Computed values

1. wurtzite Al0.67Sc0.33N alloyed with Zn and Ti at 2.08% and 2.08% of the cation sites, respectively, σ = 0, single SQS configuration, Al30Sc16TiZnN48: r²SCAN+rVV10 mean BEC of Ti perpendicular to c 3.47 e, average Born effective charge of Ti along the c axis 4.20 e, mean BEC of N perpendicular to c -2.77 e, average Born effective charge of N along the c axis -2.96 e
2. polar orthorhombic (Pca21) HfO2 with Ti on 6.25% of the cation sites, (111) film at 0% biaxial strain, one quasi-random Hf30Ti2O64 cell: r²SCAN+rVV10 average Born effective charge of Ti 5.19 e, average Born effective charge of Hf 5.23 e, average Born effective charge of O -2.61 e